DFT results

Compound  Space group  System  Theory  Result  experiment
Mg1 O8 Rh4  R3m  -  PBEsol  density 6.176 g/cm^3; avg. NN distance rNN 1.975 angstrom; unit-cell parameter a 6.036 angstrom; c lattice constant 14.42 angstrom; mean first-shell distance at the Rh site 2.001 angstrom  -
Al2 O6 Pb1 Sn1  Pmm2  -  PBEsol  density 4.463 g/cm^3; avg. NN distance rNN 1.942 angstrom; unit-cell parameter a 2.958 angstrom; b-axis lattice constant 8.899 angstrom; c lattice constant 6.726 angstrom; average distance from the Al site to its 6 nearest neighbors 2.051 angstrom  -
ε-FeSi-type nickel monosilicide  -  -  PBE  density 6.248 g/cm^3; avg. NN distance rNN 2.365 angstrom; unit-cell parameter a 4.518 angstrom; average distance from the Ni site to its 13 nearest neighbors 2.588 angstrom  NiSi (orthorhombic, Pnma): density 5.92 g/cm³ (theoretical density)
H2 Na2 O1 Te1  Pm  -  LDA  density 3.055 g/cm^3; avg. NN distance rNN 1.635 angstrom; unit-cell parameter a 4.020 angstrom; b-axis lattice constant 4.275 angstrom; c lattice constant 6.193 angstrom; conventional unit-cell parameter β 101.9 degrees  -
C2 Ge1 Pb3  P3m1  -  rev-vdW-DF2  density 8.664 g/cm^3; avg. NN distance rNN 2.399 angstrom; unit-cell parameter a 3.710 angstrom; c lattice constant 23.10 angstrom; mean first-shell distance at the Pb site 2.301 angstrom  -
cubic SrVO3  Pm-3m  AFM stacking of FM (110) layers  PBE  density 5.371 g/cm^3; avg. NN distance rNN 2.091 angstrom  -
C2 Hf1 Si1  P3m1  -  PBE  density 7.219 g/cm^3; avg. NN distance rNN 1.992 angstrom; unit-cell parameter a 3.319 angstrom; c lattice constant 11.12 angstrom; average distance from the Hf site to its 4 nearest neighbors 2.130 angstrom  -
Hf1 S4 V1  P-6m2  AFM stacking of FM (10-10) layers  PBE+D3(BJ)  density 5.271 g/cm^3; avg. NN distance rNN 2.450 angstrom  -